DFT results

formula	case	theory	remark	removal energy (at the easiest site found, with any ligands taken from the surface) [eV]
originally adsorbate-free Ge(100) with buckled dimer rows in p(2×2) order, with 7.8 Cl nm⁻² added by adsorption	removal of one surface atom as GeCl2(g), 1.28 nm^2 surface supercell	RPBE//r2SCAN+rVV10	not checked against measurements; a rebuilt layer, which a real surface needn't reach; an upper bound	-0.15
initially bare Ru(10-10), after adsorbing 1.1 I per nm²	removal of one surface atom as Ru(g), 0.92 nm² cell	r2SCAN+rVV10	not checked against measurements; an upper bound; its electronic state is in doubt; r2SCAN+rVV10's magnetism here may be an artefact	7.82
initially adsorbate-free monoclinic WO3(001) after uptake of 1.8 HBr per nm²	removal of one surface atom as H2O(g), 1.08 nm^2 surface supercell	HSE06//r2SCAN+rVV10	not checked against measurements; an upper bound	0.99
restructured clean m-ZrO2(001) after adsorption of 5.6 HF molecules per nm²	removal of one surface atom as H2O(g), 1.07 nm^2 surface supercell	RPBE//r2SCAN+rVV10	not checked against measurements; a rebuilt layer, which a real surface needn't reach; an upper bound	0.59
initially bare TiN(100), after adsorbing 2.8 I per nm²	removal of one surface atom as TiI(g), 0.71 nm² cell	r2SCAN+rVV10	not checked against measurements; an upper bound	7.80
F-terminated Si(111) (one F per top Si atom) with 3.5 F per nm² additionally adsorbed	removal of one surface atom as SiF2(g), 1.15 nm^2 surface supercell	RPBE//r2SCAN+rVV10	not checked against measurements; a rebuilt layer, which a real surface needn't reach; an upper bound	1.50
rearranged form of bare C54-TiSi2(001), after adsorbing 3.8 S per nm²	removal of one surface atom as Ti(g), 1.57 nm² cell	rev-vdW-DF2//r2SCAN+rVV10	not checked against measurements; a rebuilt layer, which a real surface needn't reach; an upper bound	6.72
initially bare Si0.5Ge0.5(100), with buckled dimers (p(2×2)), after adsorbing 8.2 H per nm²	removal of one surface atom as SiH4(g), 1.23 nm² cell	r2SCAN+rVV10	not checked against measurements; a rebuilt layer, which a real surface needn't reach; an upper bound; one random arrangement of the alloy	4.00
initially adsorbate-free monoclinic HfO2(-111) after uptake of 3.1 HCl per nm²	removal of one surface atom as H2O(g), 1.31 nm^2 surface supercell	RPBE//r2SCAN+rVV10	not checked against measurements; a rebuilt layer, which a real surface needn't reach; an upper bound	0.78
rearranged form of α-cristobalite SiO2(101) with NH2, after replacing 4.9 NH2 per nm² by F	removal of one surface atom as SiF4(g), 1.63 nm² cell	RPBE//r2SCAN+rVV10	not checked against measurements; a rebuilt layer, which a real surface needn't reach; an upper bound; the surface is metastable, as it has a lower form	5.57
Nb(110) surface carrying 13.0 adsorbed iodine atoms per nm², with no termination before adsorption	removal of one surface atom as NbI2(g), 0.92 nm^2 surface supercell	r2SCAN+rVV10	not checked against measurements; a rebuilt layer, which a real surface needn't reach; an upper bound	3.73
Ag(111) surface carrying 1.2 adsorbed oxygen atoms per nm², with no termination before adsorption	removal of one surface atom as Ag(g), 0.86 nm^2 surface supercell	r2SCAN+rVV10	not checked against measurements; an upper bound	3.78